Computed values

## hydrogenated amorphous silicon, with 10% H (modelled as H12Si108), reaction Si-Si + CH3OH → Si-OCH3 + H-Si of one molecule with one Si-Si bond, at one 2.36 Å bond picked as typical, with the attacked Si bonded to 4 Si, and the leaving Si to 4 Si at angles of 88°, 102° and 111° to the bond, at the transition state
r²SCAN+rVV10 results
remark: a learned potential made the glass; the highest of 3 saddles
magnitude of the imaginary frequency with all other glass atoms fixed: 1065 cm^-1
Si···Si separation between the attacked centre and the departing atom: 2.37 angstrom
distance between the attacked Si and the O of the molecule: 2.01 angstrom
interatomic distance between the reacting molecule's O and the migrating H: 1.49 angstrom
Si(leaving)–H(transferred) distance: 1.71 angstrom

## amorphous SiOCN with 11% H (modelled as Si40O40N18C10H14), reaction Si-O + CH3OH → Si-OCH3 + H-O of one molecule with one Si-O bond, at one 1.68 Å bond picked for a low product, with the attacked Si bonded to 2 O, 1 N and 1 C, and the leaving O to 2 Si at an angle of 153° to the bond, at the transition state
r²SCAN+rVV10 results
remark: the glass is a bond-switching model
magnitude of the imaginary frequency with all other glass atoms fixed: 161 cm^-1
Si···O separation of the attacked centre and the leaving atom: 2.24 angstrom
distance between the attacked Si and the O of the molecule: 1.87 angstrom
interatomic distance between the reacting molecule's O and the migrating H: 1.03 angstrom
O(leaving)–H(transferred) distance: 1.42 angstrom

## amorphous phase of InGaZnO₄, reaction Zn-O + H2S → Zn-SH + H-O of one molecule with one Zn-O bond, at one 1.92 Å bond picked as typical, with the attacked Zn bonded to 4 O, and the leaving O to 1 Ga, 1 Zn and 1 In at angles of 110° and 113° to the bond, at the transition state
r²SCAN+rVV10 results
remark: a learned potential made the glass; other bonds change too
magnitude of the imaginary frequency with all other glass atoms fixed: 668 cm^-1
Zn···O separation of the attacked centre and the leaving atom: 2.16 angstrom
distance between the attacked Zn and the S of the molecule: 2.26 angstrom
interatomic distance between the reacting molecule's S and the migrating H: 1.44 angstrom
O(leaving)–H(transferred) distance: 1.54 angstrom

## amorphous La2Si2O7, reaction La-O + NH3 → La-NH2 + H-O of one molecule with one La-O bond, at one 2.64 Å bond picked as typical, with the attacked La bonded to 8 O, and the leaving O to 1 Si and 3 La at angles of 94°, 98° and 113° to the bond, at the transition state
r²SCAN+rVV10 results
remark: a learned potential made the glass; other bonds change too; the attacked bond doesn't fully break; a higher saddle may lie on the way
magnitude of the imaginary frequency with all other glass atoms fixed: 200 cm^-1
La···O separation of the attacked centre and the leaving atom: 2.77 angstrom
distance between the attacked La and the N of the molecule: 2.50 angstrom
interatomic distance between the reacting molecule's N and the migrating H: 2.15 angstrom
O(leaving)–H(transferred) distance: 0.98 angstrom